| compound | symmetry | case | functional | remark | result |
|---|---|---|---|---|---|
| cubic Y2O3 | Ia-3 | F on O's site next to Ge on Y's site, charge -1, spin 1/2, on the Y site with 6 O at a mean 2.28 Å, about C1 symmetry, nucleus: Ge with 2 O at 1.89 to 1.92 Å, part of the defect and with the most spin | PBEsol on HSE06 geometries | the isotropic part lacks core polarization | isotropic ⁷³Ge hyperfine coupling a -58.3 MHz; axial ⁷³Ge hyperfine coupling b (A∥ = a + 2b) -26.1 MHz |
| structurally rearranged amorphous Si₃N₄ surface bearing NH₂ and NH groups | - | one impact of a neutral 25 eV H atom, normal incidence, impact line 1.12 Å from a N atom 4.2 Å below the top and 0.41 Å from a Si atom 5.2 Å below the top, slab at 0 K, at peak force on the projectile | PBEsol on r2SCAN geometries | not checked against measurements; one trajectory, not a mean; a learned potential made the glass | potential energy (relative to the slab at rest and the projectile far away) 17.98 eV |
| t-ZrO₂:Nd (P42/nmc) with 6.25% Nd on the cation sublattice and 1.56% charge-compensating V_O on the O sublattice | - | on a (111) polar-phase template at 0% epitaxial strain, in its own energetically favored orientation, one Zr₃₀Nd₂O₆₃ quasirandom configuration | DFT (LDA) | the same calculation in r2SCAN+rVV10 missed its lab check; the tetragonal cell is distorted, and is tetragonal only on average | energy relative to the polar Pca21 film -18.0 meV per formula unit |
| Ti substituting for Cu at the Σ5 (310)[001] symmetric tilt grain boundary in fcc Cu | - | one Ti atom per 0.20 nm² of boundary, pulled along its normal at 0 K with the lateral lattice held, 40-site bicrystal 3.6 Å across at its narrowest with boundaries 12 Å apart, strain counted from the clean bicrystal's length, tension positive | DFT-r2SCAN | - | normal stress (at 18% strain) 20.1 GPa; normal stress (at 19.5% strain) 20.3 GPa; normal stress (at 20.25% strain) 20.3 GPa |
| AlN | - | interstitial O, overall spin moment 1 μB when the defect charge is -1, 0 μB when it is -2, metastable arrangement when it is -2 | DFT-r2SCAN | one charge is never the lowest (negative U); this method missed its lab check | transition level above valence band (-1/-2) 2.59 eV; transition level below conduction band (-1/-2) 2.32 eV |
| Ta5N6 | P63/mcm | F migration by the interstitial mechanism, in the fastest direction, along [001], under 1 bar of F2, as if the solution stayed dilute and no compound formed | r2SCAN + harmonic transition-state theory | not checked against measurements; the real crystal is probably full of vacancies, unlike this ideal one; one saddle of the network is mostly a move of host atoms, with an assumed prefactor | log10 of the permeability in atoms/(m s) (400 °C) 1.2; log10 of the permeability in atoms/(m s) (800 °C) 7.3 |
| Ga₂O₃ in the amorphous phase | - | Ga atom (bonded to 5 O; 3.41 Å from the defect) at interstitial H (charge -1; as a hydroxyl; nearest metals Ga at 2.5 Å, Ga at 2.6 Å, Ga at 2.9 Å, Ga at 3.2 Å and Ga at 3.2 Å) | DFT-r2SCAN | not checked against measurements; a learned potential made the glass; it may ionize in a larger cell; metals trap two of the electrons; without the cell's charged background, about 0.2 eV higher per unit of positive charge; with the core hole its sign may differ | initial-state Ga 1s binding-energy shift (relative to its element's mean in the defect-free film) 0.02 eV; initial-state Ga 1s binding-energy shift (relative to the same atom without the defect) 0.00 eV |
| wurtzite GaN with Ca on 4.17% of the cation sites and Ge on 4.17% of the cation sites | - | stress-free, one quasi-random Ga44Ca2Ge2N48 cell, uniform polarization reversal through the layered hexagonal structure | DFT (LDA) | the same calculation in r2SCAN+rVV10 missed its lab check; real films switch at far lower fields | intrinsic coercive field from the path's steepest slope (forward) 41.5 MV/cm; intrinsic coercive field from the path's steepest slope (backward) 41.4 MV/cm |
| amorphous In-Zn-O with In:Zn = 5:1 | - | O atom (neighbours Zn at 1.95 Å (which has 4 O), In at 2.14 Å (6 O), In at 2.15 Å (5 O), In at 2.47 Å (6 O)), quenched sample no. 1, free of defects, convolved with a 1 eV broadening function, energies calibrated on the observed peak of ZnO | LAK with a full core hole on r2SCAN geometries | such values missed their lab check; a learned potential made the glass | onset of the O K-edge absorption (where the cross-section reaches 0.25 Mb) 531.37 eV; centroid of the O K-edge absorption (over 528 to 548 eV) 538.47 eV; peak energy of the O K-edge absorption (1st of 3 peaks) 533.4 eV; peak energy of the O K-edge absorption (2nd of 3 peaks) 540.4 eV; peak energy of the O K-edge absorption (3rd of 3 peaks) 546.6 eV |
| amorphous Ga-Zn-O with Ga:Zn = 1:5 | - | O atom (bonded to 1 Ga and 3 Zn; 3.73 Å from the defect) at interstitial H (charge -1; as a hydroxyl; nearest metals Zn at 2.5 Å, Zn at 2.5 Å, Zn at 3.3 Å, Zn at 3.4 Å and Zn at 3.6 Å) | LAK on r2SCAN geometries | such values missed their lab check; a learned potential made the glass; it may ionize in a larger cell; metals trap two of the electrons, and in HSE06 such forms are almost never as stable as charge +1 | quadrupole coupling C_Q of ¹⁷O 2.50 MHz |
| amorphous Al2O3 with 7.2 OH per nm² | - | etch step *Al + *OH + HI(g) → *Al-I + H2O(g) (HI turning OH into H2O), 1.11 nm² cell | HSE06-D3(BJ)//r2SCAN+rVV10 | not checked against measurements; a better way to the gas may need less; one patch of a glass that a learned potential made; other bonds change too; the surface is metastable, as it has a lower form | desorption energy of the gaseous product 0.55 eV |
| GaAs | - | complex formed by a Zn-on-Ga substitution and the As vacancy, overall spin moment 1 μB when the defect charge is +1, 0 μB when it is 0, metastable arrangement when it is 0 | DD-r2SCAN | one charge is never the lowest (negative U); from an extrapolated curve; such values missed their lab check | relaxation energy (charge +1, from the geometry of charge 0) 0.65 eV |